Computed values

compound  symmetry  method  remark  ΔH_f [eV atom⁻¹]
WTi3Si3Ge  Pm  DFT-r2SCAN  -  -0.33
monoclinic Ga3InAs3Sb  Pm, no. 6  r2SCAN+rVV10  doubtful: it includes the strain energy of another functional's geometry  -0.31